{"compound": "GaTi4C2", "space_group": "P63/mmc, #194", "method": "DFT-r2SCAN", "heat of formation [eV atom⁻¹]": -0.80}
{"compound": "LiSi2N3", "space_group": "Cmc21", "method": "Boltzmann equation in r2SCAN", "proportion of κL due to wave-like phonon tunnelling at 300 K (Boltzmann equation, r2SCAN) [%]": 1.00, "anisotropy factor κ_lat(max)/κ_lat(min) at T = 300 K from the BTE with the r2SCAN meta-GGA": 1.39, "minimum over directions of the r2SCAN lattice thermal conductivity (LTC) at 300 K [W/(m K)]": 50.34, "mean relative spectral width of the phonon modes at 300 K from Boltzmann transport theory at the r²SCAN level [%]": 0.40, "directionally averaged lattice thermal conductivity κL at 300 K from the r2SCAN phonon BTE [W/(m K)]": 62.35}
{"compound": "telluropalladinite (Pd9Te4)", "system": "(001) surface plane", "method": "DFT-r2SCAN", "E_surf [J/m^2]": 0.76}
{"compound": "CdAlSbS", "space_group": "R3m", "method": "a fit to the RPA's screening (on r2SCAN's bands)", "inverse screening length μ [Å⁻¹]": 1.16}
{"compound": "MnSc4Se7", "space_group": "Cm", "method": "DFT-r2SCAN", "incompressibility [GPa]": 72}
{"compound": "Rb2InGe4As7", "space_group": "Cm", "method": "Boltzmann equation in r2SCAN+rVV10", "remark": "without scattering by electrons", "anisotropy factor κ_lat(max)/κ_lat(min) at T = 300 K from the BTE with the r2SCAN meta-GGA": 8.60, "lattice thermal conductivity along the least conductive direction at 300 K (BTE, r2SCAN) [W/(m K)]": 0.38, "direction-averaged lattice thermal conductivity κL at 300 K from dispersion-corrected r2SCAN [W/(m K)]": 1.53}
{"compound": "MgCdTe2", "space_group": "P-4m2", "method": "r2SCAN+rVV10", "max. k_t² [%]": 0.4, "maximum longitudinal piezoelectric coefficient d33 [pC/N]": 3.8, "maximum longitudinal piezoelectric constant e33 [C m⁻²]": 0.14, "largest thin-film transverse piezoelectric coefficient e31,f [C m⁻²]": 0.14, "largest g33 over all crystal orientations [mV m/N]": 48.6, "highest thin-film figure of merit for energy harvesting (e31,f²/ε) [GPa]": 0.2}
{"compound": "Ni2GeO4", "space_group": "Fd-3m", "method": "DFT-HSE06", "frequency of the highest optical mode at Γ calculated with the HSE06 hybrid functional, neglecting LO–TO splitting [1/cm]": 770, "HSE06-calculated scattering efficiency S of the strongest Raman band above 50 cm⁻¹ [10⁻⁹ per cm and steradian]": 230.9, "total Raman dS/dΩ (HSE06, non-LO modes with ω > 50 cm⁻¹) [10⁻⁹ per cm and steradian]": 285.5, "integrated intensity of the strongest Raman mode normalized to the total spectral area, calculated with HSE06 [%]": 81, "HSE06 Raman shift of the most intense line [1/cm]": 770}